Compound & Space group & Case & Theory & Ionization potential (IP) [eV] \\
\hline
PPbTe3 & R-3, no. 148 & (0001) surface plane & r2SCAN+rVV10 & 5.36 \\
Ag5Ba2LaSe6 & C2/m, no. 12 & (31-1) surface plane & r2SCAN+rVV10 & 4.78 \\